First-principles data

crystal; space group; system; method; remark; result
P in place of one Al atom 5.5 Å below the Al-terminated γ-TiAl(110) surface; -; indices of the four-atom cell; rev-vdW-DF2; -; "z(P) − z(top atoms of clean surface) -5.57 Å; P displacement from the ideal lattice site 0.03 Å; minimum P–Ti interatomic distance 2.75 Å; minimum P–Al interatomic distance 2.78 Å; Bader charge on P -1.71 e; Δr_max (host atoms) 0.10 Å"
[WO₂(H₃SiO₄)(OH)(H₂O)₂] in aqueous solution; -; "distorted octahedral, singlet, ligand bound by 1 O, protonated at O ×3; ligand, in any protonation state: silicate"; ωB97M-V/SMD//B3LYP-D4 with no outer waters; -; "W–ligand Wiberg bond order (O donor) 0.68; lowest Wiberg bond index (WBI) among the tungsten–oxo bonds 1.64; highest Wiberg bond index between tungsten and an oxo oxygen 1.68; Wiberg index W_W–OH 0.78; lowest Wiberg index between tungsten and an aqua ligand 0.18; maximum W–OH₂ Wiberg bond index 0.23"
reaction HMe-amd* → Me-amd* + H* on Co/Si-terminated CoSi(100); -; HMe-amd: N,N'-dimethylacetamidine, Me-amd: N,N'-dimethylacetamidinate; optB88-vdW//rev-vdW-DF2; not checked against measurements; surface reaction energy ΔE, each adsorbate in its own cell -0.51 eV
HfSiO4; I41/amd; interstitial H next to interstitial H, charge -1, spin 1/2, about C2 symmetry, nucleus: Si with 4 O at 1.63 to 1.64 Å, 2.22 Å from the atom with the most spin, mean of 2 alike; PBEsol on HSE06 geometries; this charge is never the stable one; integrated spin magnetization in the atom's Voronoi volume 0.008 electrons
product complex of the gas-phase silylation Rh(CH2CHCHCH2)Cp + SiH4 → Rh(CH2CHCHCH2)(SiH3) + CpH; -; singlet; ωB97M-V//ωB97X-D3(BJ); not checked against measurements; ΔH(298 K) relative to separated reactants 4.1 kJ mol⁻¹
amorphous phase of In-Ga-Zn-O with 1:1:2 cation stoichiometry; -; "O vacancy (charge +1; the missing O was bonded to 1 In, 1 Ga and 2 Zn; nearest metals Zn at 2.2 Å, Ga at 2.3 Å, In at 2.5 Å, Zn at 2.7 Å and Zn at 2.9 Å)"; DFT-r2SCAN; "not checked against measurements; a learned potential made the glass; this form is never the stable one in HSE06"; "RMS field spread σB of the whole In, Ga and H EPR hyperfine pattern about its center of gravity 64.3 mT; standard deviation σ of the entire In, Ga and H hyperfine pattern in ESR after removing the nucleus with the largest contribution 9.7 mT; PR_spin (fraction of cell, ≈160 atoms) 0.046"
melt-quenched amorphous InGaZnO₄ (quench rate 270 K/ps); -; "O atom (bonded to 2 In, 1 Ga and 1 Zn; 3.77 Å from the defect) at an O vacancy (charge +2; the missing O was bonded to 1 In, 1 Ga and 1 Zn; nearest metals Ga at 1.7 Å, Zn at 2.4 Å, In at 2.9 Å, Zn at 3.1 Å and In at 3.6 Å)"; LAK on r²SCAN geometries; "such values missed their lab check; a learned potential made the glass; the structure isn't a minimum in HSE06"; nuclear quadrupole coupling constant C_Q of ¹⁷O 1.97 MHz
initially bare rutile TiO2(110), after adsorbing 7.8 HCl per nm²; -; reaction HCl(g) → HCl(surface, split or whole), 1.15 nm² cell; rev-vdW-DF2//r²SCAN+rVV10; "not checked against measurements; a rebuilt layer, which a real surface needn't reach; sensitive to the slab's thickness"; "mean energy change of the reaction on going from zero to this coverage -0.78 eV; mean ΔE_rxn from 5.2 nm⁻² up to this coverage -0.29 eV"
pristine α-Al₂O₃(0001); -; "surface Al atom (bonded to 3 O, and to F of the adsorbate; 0.2 Å above the adsorbate-free surface's top heavy atom) beside intact adsorbed octafluorocyclobutane, coverage 0.73 per nm²"; HSE06 ΔSCF on r²SCAN+rVV10 geometries; its lab check passed, but had no case like this; XPS chemical shift of Al 2p3/2 from the substrate component 0.47 eV
reaction Mo(N(CH3)2)4* → Mo(CH3NCH2)(N(CH3)2)3* + H* on Si-terminated hexagonal MoSi2(10-11); -; -; harmonic transition-state theory on rev-vdW-DF2; "this method missed its lab check on barriers; the barrier may be too low, as DFT didn't follow the whole path"; "log10 kf(200 °C) in s⁻¹ 4.8; log10 kf(300 °C) in s⁻¹ 6.6; log10 kf(400 °C) in s⁻¹ 7.8; log10 kb (s⁻¹ per site, unit coverages) at 300 °C 2.3; log10 of the reactive sticking coefficient at 300 °C 0.0"
CHCCHCC on the (110) surface of molybdenum; -; -; RPBE//rev-vdW-DF2; the same calculation in rev-vdW-DF2 missed its lab check; formation energy with CH₄(g) and H₂(g) as reference states 5.71 eV
pristine W(110); -; "reaction [CHO2]* + HfCl4 → Cl* + [CHO2]HfCl3* at a full inhibitor layer of HCOOH (bound by HCOOH → CHO2* + ½ H2; 7.4 per nm²), 1.48 nm² cell"; r²SCAN+rVV10; "not checked against measurements; from a constrained structure, not a true saddle"; "transition-state energy referenced to the reactants at infinite separation 0.49 eV; reaction barrier from the adsorbed state 2.13 eV"